DFT results

Nb3Mo2Ru (P4/mmm), (102) surface by r2SCAN -> surface energy γ 2.91 J m⁻²
Pb4Sn11MoTe16 (I4/mmm) by r2SCAN+rVV10 -> rigidity modulus 24 GPa, elastic modulus 59 GPa